DFT results

| formula | symmetry | method | remark | result |
|---|---|---|---|---|
| Ag2NiO4Pb | P2/m | BEEF-vdW | not the ground state | net magnetization 0.25 μB/atom |
| HfMoSe6Sn | P3m1 | rVV10 | - | E_f -0.58 eV atom⁻¹ |